DFT results

| compound | space group | method | result |
|---|---|---|---|
| HgZn4S5 | R3m | hybrid DFT (HSE06) | valence band complexity factor Nv*K* from HSE06 1.7; mh* in the lightest direction (HSE06) 1.09 m_0; min[E_VB1(k) − E_VB2(k)] for the top two valence bands near the VBM (HSE06) 0.03 eV; assured HSE06 complexity factor for holes 1.7; assured m*_DOS,h (HSE06) 2.28 m_0 |
| chalcopyrite AlCuTe₂ | - | hybrid DFT (HSE06) | valence band complexity factor Nv*K* from HSE06 1.1; mh* in the lightest direction (HSE06) 0.43 m_0; HSE06 hole effective mass along the heaviest direction 0.53 m_0; min[E_VB1(k) − E_VB2(k)] for the top two valence bands near the VBM (HSE06) 0.01 eV; assured HSE06 complexity factor for holes 1.1; assured m*_DOS,h (HSE06) 0.52 m_0 |
| tetragonal BeHg₃Se₄ | I4̄2m | hybrid DFT (HSE06) | valence band complexity factor Nv*K* from HSE06 0.7; mh* in the lightest direction (HSE06) 0.58 m_0; HSE06 hole effective mass along the heaviest direction 0.71 m_0; min[E_VB1(k) − E_VB2(k)] for the top two valence bands near the VBM (HSE06) 0.07 eV; assured HSE06 complexity factor for holes 0.7; assured m*_DOS,h (HSE06) 0.46 m_0 |
| monoclinic In₂PbS₄ | C2/m | hybrid DFT (HSE06) | valence band complexity factor Nv*K* from HSE06 2.1; mh* in the lightest direction (HSE06) 0.20 m_0; HSE06 hole effective mass along the heaviest direction 3.37 m_0; min[E_VB1(k) − E_VB2(k)] for the top two valence bands near the VBM (HSE06) 0.81 eV; assured HSE06 complexity factor for holes 2.0; assured m*_DOS,h (HSE06) 0.63 m_0 |
| orthorhombic SnZn₂SiN₄ | Pmn2₁ | hybrid DFT (HSE06) | valence band complexity factor Nv*K* from HSE06 3.3; mh* in the lightest direction (HSE06) 0.47 m_0; HSE06 hole effective mass along the heaviest direction 7.72 m_0; min[E_VB1(k) − E_VB2(k)] for the top two valence bands near the VBM (HSE06) 0.06 eV; assured HSE06 complexity factor for holes 3.3; assured m*_DOS,h (HSE06) 2.54 m_0 |
| CdZn4Se5 | R3m | hybrid DFT (HSE06) | valence band complexity factor Nv*K* from HSE06 1.5; mh* in the lightest direction (HSE06) 0.43 m_0; min[E_VB1(k) − E_VB2(k)] for the top two valence bands near the VBM (HSE06) 0.15 eV; assured HSE06 complexity factor for holes 1.5; assured m*_DOS,h (HSE06) 0.83 m_0 |
| tetragonal ZnBeSi₂P₄ | I4̄ | hybrid DFT (HSE06) | valence band complexity factor Nv*K* from HSE06 2.5; mh* in the lightest direction (HSE06) 0.52 m_0; HSE06 hole effective mass along the heaviest direction 0.54 m_0; min[E_VB1(k) − E_VB2(k)] for the top two valence bands near the VBM (HSE06) 0.01 eV; assured HSE06 complexity factor for holes 2.5; assured m*_DOS,h (HSE06) 0.99 m_0 |
| Zn2SnGeAs4 | I-4 | hybrid DFT (HSE06) | valence band complexity factor Nv*K* from HSE06 1.6; mh* in the lightest direction (HSE06) 0.38 m_0; HSE06 hole effective mass along the heaviest direction 0.39 m_0; min[E_VB1(k) − E_VB2(k)] for the top two valence bands near the VBM (HSE06) 0.01 eV; assured HSE06 complexity factor for holes 1.6; assured m*_DOS,h (HSE06) 0.53 m_0 |
| orthorhombic AgLuSe₂ | P2₁2₁2₁ | hybrid DFT (HSE06) | valence band complexity factor Nv*K* from HSE06 1.0; mh* in the lightest direction (HSE06) 0.42 m_0; HSE06 hole effective mass along the heaviest direction 0.87 m_0; min[E_VB1(k) − E_VB2(k)] for the top two valence bands near the VBM (HSE06) 0.14 eV; assured HSE06 complexity factor for holes 1.0; assured m*_DOS,h (HSE06) 0.58 m_0 |
| BeGeN2 | Pna21 | hybrid DFT (HSE06) | valence band complexity factor Nv*K* from HSE06 1.3; mh* in the lightest direction (HSE06) 0.86 m_0; HSE06 hole effective mass along the heaviest direction 1.72 m_0; min[E_VB1(k) − E_VB2(k)] for the top two valence bands near the VBM (HSE06) 0.02 eV; assured HSE06 complexity factor for holes 1.3; assured m*_DOS,h (HSE06) 1.46 m_0 |
| orthorhombic Hf₄BaN₆ | Cmcm | hybrid DFT (HSE06) | valence band complexity factor Nv*K* from HSE06 2.0; mh* in the lightest direction (HSE06) 0.65 m_0; HSE06 hole effective mass along the heaviest direction 7.71 m_0; min[E_VB1(k) − E_VB2(k)] for the top two valence bands near the VBM (HSE06) 0.00 eV; assured HSE06 complexity factor for holes 1.6; assured m*_DOS,h (HSE06) 1.87 m_0 |
| tetragonal ordered CdTe₀.₂S₀.₈ | I4̄m2 | hybrid DFT (HSE06) | valence band complexity factor Nv*K* from HSE06 2.0; mh* in the lightest direction (HSE06) 0.39 m_0; min[E_VB1(k) − E_VB2(k)] for the top two valence bands near the VBM (HSE06) 0.34 eV; assured HSE06 complexity factor for holes 1.9; assured m*_DOS,h (HSE06) 0.90 m_0 |
| tetragonal Ga₂CuAsSe₂ | I4̄m2 | hybrid DFT (HSE06) | valence band complexity factor Nv*K* from HSE06 0.8; mh* in the lightest direction (HSE06) 0.52 m_0; HSE06 hole effective mass along the heaviest direction 0.70 m_0; min[E_VB1(k) − E_VB2(k)] for the top two valence bands near the VBM (HSE06) 0.06 eV; assured HSE06 complexity factor for holes 0.8; assured m*_DOS,h (HSE06) 0.49 m_0 |
| BaTe3 | P-421m | hybrid DFT (HSE06) | valence band complexity factor Nv*K* from HSE06 5.7; mh* in the lightest direction (HSE06) 1.26 m_0; HSE06 hole effective mass along the heaviest direction 1.49 m_0; min[E_VB1(k) − E_VB2(k)] for the top two valence bands near the VBM (HSE06) 0.04 eV; assured HSE06 complexity factor for holes 1.5; assured m*_DOS,h (HSE06) 2.35 m_0 |
| AcPtI | P-3m1 | hybrid DFT (HSE06) | valence band complexity factor Nv*K* from HSE06 17.5; mh* in the lightest direction (HSE06) 0.76 m_0; HSE06 hole effective mass along the heaviest direction 10 m_0; min[E_VB1(k) − E_VB2(k)] for the top two valence bands near the VBM (HSE06) 1.10 eV; assured HSE06 complexity factor for holes 7.5; assured m*_DOS,h (HSE06) 4.00 m_0 |
| AgAl3As2Se2 | P-4m2 | hybrid DFT (HSE06) | valence band complexity factor Nv*K* from HSE06 0.9; mh* in the lightest direction (HSE06) 0.81 m_0; HSE06 hole effective mass along the heaviest direction 1.30 m_0; min[E_VB1(k) − E_VB2(k)] for the top two valence bands near the VBM (HSE06) 0.07 eV; assured HSE06 complexity factor for holes 0.9; assured m*_DOS,h (HSE06) 0.84 m_0 |